Computed values

Formula & Space group & Theory & Enthalpy of formation [eV per atom] \\
\hline
GeBiSbS4 & I-4m2, #119 & GGA-PBEsol & -0.23 \\
HfSnSi2O8 & I-4m2, #119 & r²SCAN & -2.88 \\